Calculated properties

crystal	case	theory	remark	(+/-) thermodynamic transition level below the conduction band edge [eV]
F on O's site in amorphous InGaZnO4	at an O site originally bonded to Zn at 1.96 Å, In at 2.03 Å, In at 2.08 Å	DD-PBE0	a learned potential made the glass; not checked against measurements; one site in one model; the ion has left its site, so it's more like an interstitial near a neutral vacancy; includes a lasting rearrangement of the glass	0.38